Calculated properties

compound & symmetry & case & method & calculated E$_{gap}$ [eV] \\
\hline
Ga6SeS5 & Cm & +3% biaxial strain in the (100) plane, other dimensions held & PBE+D3(BJ) & 0.91 \\